Relaxed structures from a DFT study of these cases:
- a regular C-C bond with added S near the interface of SiO2 on the polar faces of 4H-SiC (model 4)
- a regular C-C bond near the interface of SiO2 on the polar faces of 4H-SiC (model 4)

They can include metastable forms and reference structures, such as a clean host or a free molecule. Learned potentials proposed many of the starting structures, and made any amorphous part.

A periodic cell (C92H8O62SSi118, charge -2), relaxed in r2SCAN:
281
Lattice="11.0972 0 0 -0.4268 11.089 0 -0.2095 -0.4619 25.8273" pbc="T T T"
C 10.206 9.207 0.548
C 8.879 4.111 0.645
C 1.639 0.385 0.701
C 9.729 1.115 0.712
C 6.705 1.911 0.68
C 0.757 3.323 0.7
C 7.17 9.954 0.694
C 4.174 10.659 0.733
C 3.76 2.568 0.818
C 5.912 4.709 0.802
C 2.937 5.527 0.768
C -0.053 6.271 0.753
C 8.036 7.027 0.786
C 5.063 7.73 0.819
C 2.175 8.553 0.756
Si 6.307 0.146 1.258
Si 0.343 1.601 1.339
Si 8.442 2.364 1.299
Si 10.588 4.562 1.341
Si 1.671 6.781 1.302
Si 9.76 7.513 1.307
Si 0.797 9.74 1.308
Si 8.913 10.452 1.262
Si 3.341 0.836 1.372
Si 2.471 3.811 1.353
Si 7.619 5.298 1.37
Si 4.635 6 1.359
Si 6.761 8.23 1.389
Si 5.436 3.051 1.511
Si 3.833 8.965 1.511
C 6.337 0.126 3.188
C 0.353 1.595 3.224
C 8.459 2.345 3.204
C 2.479 3.809 3.246
C 10.592 4.553 3.228
C 1.651 6.787 3.211
C 9.754 7.52 3.208
C 0.784 9.722 3.206
C 8.902 10.458 3.177
C 3.343 0.843 3.255
C 5.465 3.057 3.339
C 7.613 5.29 3.253
C 4.643 6.014 3.255
C 6.763 8.251 3.263
C 3.797 8.984 3.338
Si 9.739 1.102 3.84
Si -0.065 6.287 3.848
Si 10.173 9.235 3.849
Si 7.189 9.983 3.848
Si 1.631 0.36 3.866
Si 6.766 1.831 3.887
Si 3.747 2.571 3.909
Si 0.772 3.321 3.871
Si 8.892 4.058 3.873
Si 5.912 4.795 3.91
Si 2.919 5.539 3.866
Si 8.051 7.021 3.872
Si 5.071 7.74 3.915
Si 2.064 8.495 3.883
Si 4.216 10.724 3.896
C 1.631 0.364 5.745
C 9.736 1.104 5.728
C 0.771 3.319 5.747
C 2.914 5.541 5.743
C -0.073 6.282 5.732
C 8.042 7.02 5.747
C 10.167 9.242 5.731
C 7.182 9.985 5.734
C 6.762 1.837 5.764
C 3.758 2.576 5.772
C 8.89 4.055 5.751
C 5.909 4.8 5.774
C 5.055 7.756 5.777
C 2.056 8.5 5.756
C 4.206 10.725 5.767
Si 8.04 0.609 6.401
Si 5.051 1.353 6.42
Si 2.051 2.095 6.401
Si 10.165 2.824 6.4
Si 7.188 3.563 6.411
Si 4.192 4.305 6.396
Si 1.204 5.045 6.381
Si 9.317 5.782 6.387
Si 6.333 6.528 6.403
Si 3.341 7.263 6.397
Si 0.346 8.008 6.385
Si 8.458 8.752 6.381
Si 5.481 9.49 6.41
Si 2.491 10.228 6.396
Si 10.589 10.968 6.381
C 11.013 -0.111 8.261
C 8.034 0.611 8.28
C 5.047 1.351 8.299
C 2.053 2.105 8.277
C 10.161 2.825 8.293
C 7.183 3.567 8.293
C 4.194 4.302 8.263
C 1.202 5.045 8.257
C 9.307 5.784 8.268
C 6.319 6.538 8.267
C 3.337 7.261 8.275
C 0.341 8.01 8.267
C 8.448 8.757 8.263
C 5.473 9.494 8.299
C 2.488 10.23 8.277
Si 1.628 0.383 8.896
Si 9.725 1.101 8.944
Si 6.758 1.836 8.944
Si 3.767 2.586 8.929
Si 0.77 3.332 8.93
Si 8.887 4.06 8.942
Si 5.894 4.812 8.903
Si 2.916 5.521 8.899
Si -0.079 6.271 8.889
Si 8.019 7.025 8.89
Si 5.04 7.766 8.926
Si 2.059 8.498 8.897
Si 10.153 9.258 8.887
Si 7.18 9.99 8.944
Si 4.191 10.72 8.955
C 1.627 0.392 10.748
C 5.888 4.829 10.745
C 8.013 7.032 10.744
C 10.152 9.264 10.749
C 9.709 1.1 10.834
C 6.76 1.828 10.8
C 3.787 2.582 10.795
C 0.766 3.338 10.815
C 8.886 4.069 10.83
C 2.914 5.502 10.76
C -0.076 6.271 10.751
C 5.029 7.776 10.807
C 2.053 8.489 10.761
C 7.173 9.995 10.838
C 4.178 10.715 10.851
Si 9.735 7.522 11.315
Si 0.775 9.75 11.34
Si 0.324 1.601 11.412
Si 7.583 5.302 11.421
Si 4.607 6.03 11.396
Si 1.647 6.739 11.365
Si 6.748 8.268 11.432
Si 6.313 0.15 11.511
Si 3.33 0.888 11.456
Si 8.427 2.356 11.527
Si 5.526 3.101 11.465
Si 2.506 3.765 11.459
Si 10.589 4.582 11.491
Si 3.731 8.986 11.486
Si 8.88 10.456 11.511
C 9.751 7.53 13.123
C 5.789 3.218 13.186
C 1.692 6.669 13.205
C 0.781 9.742 13.171
C 3.244 0.908 13.343
C 0.305 1.589 13.264
C 7.624 5.391 13.285
C 4.595 6.042 13.265
C 6.755 8.278 13.32
C 6.3 0.163 13.421
C 8.481 2.355 13.432
C 2.507 3.645 13.365
C 3.701 8.986 13.428
C 10.59 4.628 13.476
C 8.887 10.415 13.519
Si 1.557 0.328 13.845
Si 5.905 4.843 13.849
Si 8.112 7.077 13.812
Si 2.945 5.412 13.886
Si -0.017 6.477 13.917
Si 5.054 7.735 13.921
Si 1.884 8.411 13.911
Si 10.312 9.096 13.929
Si 9.729 1.109 13.993
Si 0.736 3.298 13.953
Si 8.826 4.137 14.004
Si 4.137 10.78 14.031
Si 6.663 1.943 14.105
C 3.141 2.3 14.106
Si 7.101 9.979 14.063
H 2.353 2.129 14.823
C 0.355 8.012 15.145
S 4.388 2.324 15.388
O 8.449 7.069 15.432
O 1.363 0.372 15.504
O 5.803 5.029 15.491
O 2.847 5.445 15.524
O 9.965 1.131 15.642
O 0.687 3.017 15.61
O 8.636 4.431 15.643
O 5.338 7.587 15.551
O 4.196 10.37 15.635
O 7.213 1.955 15.706
O 6.806 9.9 15.715
Si 0.362 1.5 16.155
H 0.366 8.065 16.227
Si 8.479 5.824 16.473
Si 5.665 6.29 16.488
Si 5.457 10.174 16.613
Si 2.97 5.505 17.12
Si 6.84 1.829 17.256
O 7.091 6.137 17.32
O 9.818 5.818 17.393
O 6.13 0.409 17.51
O 4.364 6.293 17.474
O 1.512 6.118 17.557
O 0.505 1.454 17.749
O 5.837 3 17.751
O 5.012 9.16 17.838
O 3.28 4.143 17.95
Si 0.029 6.248 18.21
O 8.12 1.804 18.288
Si 4.585 3.47 18.646
O -0.277 7.805 18.59
Si 0.271 0.914 19.236
O -0.567 10.415 19.211
Si 4.633 9.649 19.335
O 3.925 -0.292 19.409
O 3.904 2.26 19.438
O 0.089 5.285 19.542
Si 0.022 8.98 19.65
Si 8.566 1.94 19.837
O 5.37 4.381 19.773
O 1.619 9.042 19.833
O 10.194 1.822 19.903
O 1.654 1.01 20.072
Si 3.27 0.985 20.13
O 5.946 10.167 20.076
O 2.313 6.503 20.261
O 4.089 8.415 20.261
O 7.932 3.363 20.361
Si 1.131 5.486 20.74
Si 2.584 8.053 20.667
O 8.088 0.766 20.875
Si 6.463 3.884 20.863
O 8.21 9.221 20.937
O 10.58 8.505 21.109
Si 7.1 10.37 21.139
O 1.841 4.173 21.383
O 5.853 2.581 21.604
O 3.688 1.073 21.716
O 8.608 6.726 21.745
Si 9.156 8.248 21.799
O 6.588 5.105 21.919
O 0.431 6.19 22.025
O 2.184 8.218 22.25
Si 4.597 2.149 22.495
O 6.585 10.073 22.65
Si 7.519 6.093 22.769
O 3.803 3.496 22.932
Si 2.463 4.363 22.885
Si 1.411 7.022 23.043
O 2.628 5.938 23.32
O 6.649 7.364 23.381
O 9.183 8.563 23.407
Si 6.258 8.93 23.749
O 5.206 1.531 23.877
O 8.268 5.18 23.921
O 7.653 2.551 24.049
O 4.648 9.021 23.952
O 2.972 -0.35 24.135
O 0.988 1.418 24.102
O 10.122 3.243 24.09
O 1.481 3.903 24.059
O -0.011 10.045 24.066
O 0.327 7.454 24.174
Si 10.373 8.671 24.514
Si 8.658 3.722 24.589
Si 1.473 -0.006 24.676
Si 0.476 2.837 24.684
Si 6.267 2.272 24.855
Si 3.467 9.619 24.87
O 7.046 9.439 25.071
O 5.733 3.832 25.208
O 2.448 8.324 25.191
H 9.523 0.662 25.439
H 2.763 5.075 25.506
H -0.268 5.791 25.486
H 7.783 6.571 25.524
H 3.616 2.12 25.552
H 4.798 7.274 25.554

A periodic cell (C92H8O62SSi118, charge +1, net moment 1 μB), relaxed in r2SCAN:
281
Lattice="11.0972 0 0 -0.4268 11.089 0 -0.2095 -0.4619 25.8273" pbc="T T T"
C 8.884 4.114 0.646
C 10.212 9.207 0.552
C 1.644 0.387 0.708
C 9.736 1.117 0.716
C 6.711 1.912 0.688
C 0.761 3.323 0.708
C 7.174 9.958 0.683
C 4.179 10.66 0.74
C 3.767 2.569 0.828
C 5.919 4.71 0.808
C 2.943 5.528 0.777
C -0.046 6.272 0.76
C 8.042 7.026 0.789
C 5.068 7.731 0.825
C 2.18 8.555 0.763
Si 6.313 0.147 1.252
Si 0.349 1.602 1.338
Si 8.449 2.366 1.295
Si 10.592 4.562 1.337
Si 1.677 6.782 1.3
Si 9.766 7.514 1.304
Si 0.802 9.741 1.306
Si 8.918 10.453 1.252
Si 3.347 0.836 1.372
Si 2.477 3.811 1.352
Si 7.625 5.298 1.368
Si 4.641 6.001 1.358
Si 6.767 8.233 1.379
Si 5.442 3.051 1.513
Si 3.839 8.966 1.511
C 6.344 0.125 3.195
C 0.359 1.594 3.232
C 8.465 2.345 3.211
C 10.599 4.553 3.235
C 1.659 6.786 3.219
C 9.76 7.519 3.215
C 0.792 9.721 3.213
C 8.907 10.457 3.179
C 3.351 0.843 3.265
C 5.472 3.056 3.349
C 2.486 3.808 3.255
C 7.619 5.29 3.261
C 4.651 6.014 3.264
C 6.77 8.253 3.265
C 3.805 8.983 3.348
Si 9.744 1.1 3.832
Si -0.057 6.287 3.84
Si 10.179 9.235 3.84
Si 7.197 9.983 3.84
Si 1.638 0.359 3.86
Si 6.774 1.829 3.88
Si 3.755 2.57 3.907
Si 0.779 3.32 3.863
Si 8.898 4.058 3.866
Si 5.919 4.795 3.906
Si 2.928 5.538 3.86
Si 8.056 7.021 3.866
Si 5.08 7.739 3.91
Si 2.071 8.495 3.877
Si 4.224 10.724 3.891
C 9.742 1.1 5.737
C -0.064 6.28 5.739
C 10.175 9.239 5.738
C 7.19 9.983 5.745
C 1.639 0.363 5.755
C 6.77 1.836 5.775
C 3.768 2.575 5.788
C 0.78 3.316 5.755
C 8.897 4.054 5.759
C 5.916 4.796 5.787
C 2.923 5.538 5.755
C 8.046 7.017 5.759
C 5.066 7.751 5.789
C 2.065 8.498 5.764
C 4.215 10.723 5.779
Si 8.044 0.608 6.395
Si 5.061 1.351 6.413
Si 2.061 2.092 6.393
Si 10.172 2.821 6.383
Si 7.196 3.561 6.402
Si 4.202 4.304 6.392
Si 1.212 5.044 6.369
Si 9.326 5.782 6.374
Si 6.339 6.52 6.404
Si 3.349 7.261 6.389
Si 0.355 8.006 6.375
Si 8.467 8.749 6.371
Si 5.49 9.485 6.4
Si 2.5 10.225 6.387
Si 10.598 10.964 6.369
C 11.024 -0.116 8.266
C 8.036 0.611 8.301
C 5.06 1.348 8.321
C 2.065 2.102 8.292
C 10.169 2.819 8.29
C 7.195 3.564 8.307
C 4.205 4.299 8.286
C 1.211 5.043 8.262
C 9.319 5.783 8.272
C 6.324 6.521 8.296
C 3.345 7.258 8.284
C 0.352 8.009 8.274
C 8.458 8.752 8.269
C 5.483 9.486 8.309
C 2.499 10.227 8.286
Si 1.639 0.375 8.881
Si 9.739 1.094 8.919
Si 6.767 1.846 8.941
Si 3.778 2.582 8.916
Si 0.774 3.33 8.903
Si 8.906 4.062 8.915
Si 5.907 4.791 8.911
Si 2.919 5.523 8.886
Si -0.067 6.272 8.875
Si 8.032 7.022 8.876
Si 5.045 7.759 8.916
Si 2.068 8.496 8.889
Si 10.164 9.252 8.875
Si 7.191 9.98 8.927
Si 4.2 10.71 8.94
C 8.025 7.029 10.746
C 1.636 0.384 10.755
C 9.727 1.087 10.827
C 3.782 2.578 10.828
C 0.761 3.333 10.803
C 8.909 4.071 10.823
C 5.904 4.789 10.813
C 2.92 5.503 10.768
C -0.062 6.274 10.756
C 5.037 7.762 10.819
C 2.066 8.49 10.774
C 10.163 9.259 10.755
C 7.184 9.986 10.838
C 6.77 1.854 10.859
C 4.194 10.709 10.863
Si 9.75 7.521 11.312
Si 0.783 9.743 11.342
Si 3.328 0.866 11.434
Si 0.34 1.597 11.397
Si 2.476 3.779 11.418
Si 7.62 5.311 11.392
Si 4.611 6.025 11.402
Si 1.653 6.746 11.362
Si 6.756 8.257 11.424
Si 6.337 0.129 11.488
Si 8.491 2.353 11.473
Si 5.474 3.072 11.471
Si 10.604 4.591 11.473
Si 3.741 8.976 11.481
Si 8.893 10.444 11.497
C 9.758 7.522 13.128
C 1.7 6.681 13.214
C 0.792 9.742 13.185
C 3.239 0.921 13.344
C 0.322 1.587 13.258
C 2.432 3.661 13.319
C 7.645 5.356 13.266
C 4.603 6.011 13.282
C 6.761 8.253 13.321
C 6.335 0.164 13.4
C 8.56 2.378 13.393
C 5.676 3.133 13.437
C 10.596 4.643 13.481
C 3.717 8.984 13.459
C 8.894 10.405 13.527
Si 8.127 7.069 13.816
Si 1.548 0.317 13.865
Si 5.98 4.947 13.905
Si 2.919 5.435 13.898
Si -0.008 6.486 13.936
Si 5.067 7.728 13.943
Si 1.883 8.414 13.942
Si 10.319 9.087 13.945
Si 9.782 1.077 13.987
C 3.089 2.373 13.985
Si 0.695 3.302 13.957
Si 8.87 4.159 14.027
Si 4.161 10.758 14.001
Si 6.948 1.829 14.053
Si 7.118 9.941 14.068
S 4.586 2.777 14.73
H 2.54 2.217 14.916
C 0.357 8.011 15.164
O 8.439 7.029 15.429
O 1.405 0.42 15.515
O 5.829 5.052 15.528
O 2.869 5.392 15.526
O 9.983 1.149 15.629
O 0.719 3.018 15.603
O 8.6 4.407 15.646
O 5.329 7.579 15.566
O 4.223 10.662 15.639
O 7.128 1.897 15.676
O 6.753 9.879 15.692
Si 0.371 1.515 16.189
H 0.356 8.056 16.246
Si 8.478 5.808 16.506
Si 5.658 6.317 16.554
Si 5.442 10.215 16.633
Si 2.945 5.492 17.14
Si 6.83 1.837 17.273
O 7.092 6.146 17.348
O 9.827 5.776 17.379
O 1.486 6.086 17.534
O 4.337 6.291 17.492
O 6.235 0.381 17.568
O 5.675 2.923 17.578
O 0.509 1.463 17.766
O 4.899 9.182 17.773
O 3.284 4.089 17.869
Si 0.016 6.222 18.24
O 8.109 1.959 18.259
Si 4.564 3.432 18.643
O -0.298 7.78 18.569
O -0.569 10.391 19.172
Si 0.262 0.884 19.256
Si 4.61 9.603 19.333
O 3.864 2.243 19.428
O 3.956 -0.293 19.451
O 0.072 5.246 19.549
Si 0.016 8.957 19.638
O 5.434 4.33 19.687
Si 8.549 1.96 19.84
O 1.616 9.018 19.783
O 10.169 1.786 19.893
O 5.992 10.01 20
O 1.646 0.975 20.081
Si 3.261 0.968 20.17
O 2.271 6.473 20.231
O 4.063 8.353 20.211
O 7.95 3.376 20.398
Si 2.556 8.02 20.644
O 7.988 0.758 20.778
Si 1.108 5.456 20.763
Si 6.47 3.889 20.873
O 8.276 9.266 20.938
O -0.5 8.471 21.094
Si 7.09 10.336 21.101
O 1.839 4.153 21.396
O 5.827 2.593 21.587
O 3.677 1.084 21.739
O 8.588 6.739 21.727
Si 9.171 8.247 21.802
O 6.559 5.133 21.892
O 0.415 6.171 22.038
O 2.166 8.205 22.22
Si 4.595 2.158 22.517
O 6.559 10.058 22.607
Si 7.505 6.104 22.761
Si 2.464 4.364 22.901
O 3.808 3.505 22.95
Si 1.406 7.016 23.043
O 2.631 5.944 23.308
O 6.645 7.37 23.383
O 9.194 8.554 23.407
Si 6.251 8.936 23.739
O 5.217 1.531 23.883
O 8.253 5.176 23.901
O 7.658 2.549 24.048
O 4.644 9.024 23.952
O 2.975 -0.346 24.14
O 0.996 1.426 24.105
O 10.127 3.251 24.092
O 1.483 3.917 24.078
O -0.011 10.051 24.071
O 0.337 7.458 24.179
Si 10.381 8.673 24.515
Si 8.659 3.728 24.58
Si 1.476 -0.001 24.677
Si 0.478 2.841 24.687
Si 6.277 2.273 24.861
Si 3.469 9.622 24.873
O 7.043 9.461 25.056
O 5.74 3.831 25.217
O 2.454 8.325 25.201
H 9.531 0.667 25.443
H 2.77 5.075 25.513
H -0.26 5.793 25.492
H 7.792 6.565 25.526
H 3.623 2.119 25.561
H 4.798 7.274 25.559

A periodic cell (C92H8O62SSi118, charge +2), relaxed in r2SCAN:
281
Lattice="11.0972 0 0 -0.4268 11.089 0 -0.2095 -0.4619 25.8273" pbc="T T T"
C 10.214 9.206 0.548
C 8.882 4.115 0.642
C 1.644 0.386 0.702
C 9.735 1.119 0.709
C 6.71 1.914 0.683
C 0.759 3.323 0.703
C 7.175 9.956 0.67
C 4.18 10.662 0.735
C 3.764 2.57 0.821
C 5.919 4.707 0.796
C 2.944 5.528 0.771
C -0.048 6.272 0.753
C 8.042 7.028 0.783
C 5.066 7.73 0.82
C 2.185 8.556 0.751
Si 6.31 0.154 1.249
Si 8.918 10.457 1.248
Si 0.347 1.605 1.334
Si 8.446 2.37 1.29
Si 2.47 3.813 1.347
Si 10.589 4.563 1.334
Si 1.672 6.786 1.295
Si 9.765 7.518 1.3
Si 0.796 9.747 1.304
Si 3.342 0.839 1.368
Si 7.625 5.303 1.364
Si 4.637 6.005 1.357
Si 6.764 8.236 1.376
Si 5.437 3.051 1.509
Si 3.839 8.974 1.51
C 6.346 0.125 3.19
C 0.359 1.593 3.227
C 8.466 2.344 3.206
C 2.486 3.808 3.25
C 10.599 4.551 3.231
C 1.658 6.786 3.212
C 9.76 7.518 3.21
C 0.793 9.72 3.208
C 8.908 10.457 3.174
C 3.351 0.843 3.26
C 5.471 3.056 3.344
C 7.618 5.29 3.255
C 4.651 6.013 3.259
C 6.771 8.253 3.26
C 3.807 8.983 3.344
Si 9.746 1.098 3.833
Si -0.056 6.283 3.841
Si 10.181 9.231 3.841
Si 7.199 9.98 3.842
Si 1.64 0.357 3.861
Si 6.777 1.828 3.88
Si 3.757 2.568 3.909
Si 0.78 3.317 3.864
Si 8.9 4.054 3.865
Si 5.921 4.791 3.908
Si 2.929 5.534 3.861
Si 8.058 7.017 3.867
Si 5.083 7.736 3.912
Si 2.074 8.492 3.879
Si 4.227 10.722 3.892
C 9.741 1.1 5.734
C -0.065 6.28 5.735
C 10.175 9.239 5.734
C 7.19 9.983 5.743
C 1.639 0.363 5.752
C 6.769 1.836 5.771
C 3.768 2.575 5.785
C 0.779 3.316 5.752
C 8.895 4.054 5.755
C 5.915 4.796 5.784
C 2.923 5.538 5.751
C 8.045 7.018 5.756
C 5.065 7.751 5.786
C 2.065 8.498 5.761
C 4.216 10.723 5.776
Si 8.045 0.607 6.398
Si 5.062 1.349 6.418
Si 2.062 2.091 6.397
Si 10.173 2.819 6.386
Si 7.197 3.56 6.406
Si 4.202 4.302 6.397
Si 1.212 5.043 6.372
Si 9.327 5.78 6.377
Si 6.341 6.518 6.407
Si 3.35 7.26 6.393
Si 0.356 8.005 6.378
Si 8.468 8.748 6.374
Si 5.491 9.484 6.405
Si 2.501 10.224 6.39
Si 10.598 10.963 6.371
C 11.023 -0.117 8.263
C 8.035 0.611 8.3
C 5.06 1.348 8.32
C 2.065 2.102 8.29
C 10.168 2.819 8.288
C 7.194 3.563 8.305
C 4.205 4.298 8.285
C 1.21 5.042 8.26
C 9.318 5.783 8.269
C 6.323 6.521 8.294
C 3.344 7.257 8.283
C 0.351 8.009 8.272
C 8.457 8.753 8.267
C 5.482 9.485 8.308
C 2.498 10.226 8.283
Si 1.637 0.376 8.885
Si 9.736 1.095 8.924
Si 6.764 1.847 8.948
Si 3.777 2.583 8.924
Si 0.772 3.331 8.908
Si 8.904 4.062 8.92
Si 5.904 4.79 8.917
Si 2.917 5.523 8.891
Si -0.069 6.273 8.88
Si 8.03 7.022 8.88
Si 5.043 7.759 8.922
Si 2.066 8.496 8.893
Si 10.163 9.253 8.879
Si 7.189 9.981 8.933
Si 4.198 10.71 8.945
C 8.025 7.03 10.745
C 1.634 0.383 10.754
C 9.726 1.087 10.826
C 3.783 2.576 10.829
C 0.761 3.333 10.801
C 8.909 4.071 10.822
C 5.905 4.788 10.813
C 2.92 5.501 10.768
C -0.063 6.273 10.755
C 5.036 7.76 10.819
C 2.065 8.489 10.773
C 10.162 9.259 10.755
C 7.183 9.986 10.837
C 6.771 1.853 10.858
C 4.192 10.708 10.862
Si 9.749 7.521 11.316
Si 0.782 9.743 11.346
Si 3.327 0.867 11.439
Si 0.338 1.599 11.401
Si 2.475 3.778 11.425
Si 7.618 5.312 11.398
Si 4.608 6.024 11.409
Si 1.652 6.746 11.367
Si 6.753 8.257 11.429
Si 6.335 0.13 11.495
Si 8.489 2.355 11.48
Si 5.473 3.072 11.489
Si 10.603 4.591 11.479
Si 3.739 8.976 11.487
Si 8.89 10.444 11.505
C 9.759 7.522 13.129
C 1.702 6.679 13.214
C 0.791 9.741 13.185
C 3.234 0.921 13.342
C 0.318 1.587 13.257
C 2.433 3.655 13.321
C 7.646 5.359 13.266
C 4.603 6.008 13.283
C 6.759 8.253 13.322
C 6.331 0.165 13.4
C 8.557 2.379 13.393
C 5.678 3.138 13.438
C 10.598 4.642 13.48
C 3.715 8.982 13.456
C 8.892 10.405 13.525
Si 8.13 7.069 13.82
Si 1.547 0.315 13.868
Si 5.983 4.942 13.91
Si 2.922 5.428 13.906
Si -0.006 6.485 13.939
Si 5.067 7.726 13.949
Si 1.885 8.41 13.945
Si 9.779 1.075 13.994
C 3.095 2.367 13.987
Si 0.697 3.3 13.963
Si 8.872 4.16 14.032
Si 10.322 9.083 13.951
Si 4.158 10.758 14.007
Si 6.938 1.834 14.06
Si 7.117 9.941 14.074
S 4.583 2.784 14.75
H 2.541 2.21 14.915
C 0.361 8.008 15.166
O 8.442 7.033 15.43
O 1.402 0.416 15.515
O 5.846 5.065 15.529
O 2.861 5.408 15.53
O 9.983 1.145 15.631
O 0.717 3.016 15.604
O 8.601 4.412 15.647
O 5.327 7.584 15.57
O 4.218 10.645 15.64
O 7.143 1.898 15.679
O 6.753 9.882 15.694
Si 0.372 1.513 16.194
H 0.361 8.052 16.248
Si 8.48 5.812 16.512
Si 5.663 6.324 16.56
Si 5.44 10.213 16.637
Si 2.947 5.497 17.145
Si 6.832 1.838 17.274
O 9.833 5.778 17.375
O 7.098 6.156 17.354
O 1.49 6.094 17.542
O 4.341 6.292 17.495
O 6.225 0.386 17.564
O 5.684 2.932 17.579
O 0.513 1.461 17.768
O 4.908 9.178 17.78
O 3.285 4.09 17.869
Si 0.018 6.224 18.243
O 8.11 1.951 18.262
Si 4.566 3.434 18.64
O -0.302 7.781 18.574
O -0.569 10.394 19.179
Si 0.264 0.886 19.26
Si 4.607 9.605 19.336
O 3.946 -0.296 19.442
O 3.871 2.242 19.426
O 0.072 5.244 19.548
Si 0.015 8.959 19.641
O 5.432 4.332 19.69
Si 8.555 1.964 19.84
O 1.615 9.014 19.788
O 10.174 1.794 19.895
O 5.981 10.034 20.009
O 1.646 0.98 20.086
Si 3.261 0.967 20.163
O 2.274 6.469 20.24
O 4.065 8.355 20.219
O 7.953 3.38 20.396
Si 2.558 8.019 20.646
O 8.002 0.762 20.788
Si 1.107 5.451 20.76
Si 6.471 3.888 20.868
O 8.263 9.26 20.937
O -0.502 8.475 21.1
Si 7.091 10.345 21.1
O 1.837 4.148 21.398
O 5.838 2.588 21.587
O 3.68 1.081 21.735
O 8.586 6.736 21.725
Si 9.165 8.246 21.794
O 6.556 5.127 21.897
O 0.411 6.164 22.037
O 2.165 8.202 22.225
Si 4.598 2.157 22.504
O 6.561 10.065 22.61
Si 7.502 6.103 22.754
O 3.818 3.507 22.945
Si 2.471 4.362 22.895
Si 1.403 7.009 23.034
O 2.628 5.94 23.314
O 6.645 7.37 23.387
O 9.188 8.548 23.406
Si 6.254 8.935 23.728
O 5.213 1.531 23.88
O 8.249 5.183 23.906
O 7.661 2.549 24.049
O 4.647 9.021 23.957
O 2.975 -0.342 24.137
O 0.978 1.419 24.103
O 10.13 3.265 24.089
O 1.503 3.905 24.084
O -0.009 10.042 24.069
O 0.34 7.449 24.182
Si 10.382 8.663 24.501
Si 8.66 3.734 24.57
Si 1.472 -0.003 24.665
Si 0.479 2.843 24.676
Si 6.275 2.272 24.848
Si 3.47 9.626 24.863
O 7.041 9.466 25.055
O 5.743 3.835 25.215
O 2.449 8.332 25.202
H 9.532 0.667 25.436
H 2.768 5.077 25.507
H -0.26 5.793 25.486
H 7.792 6.565 25.519
H 3.622 2.12 25.554
H 4.797 7.275 25.554
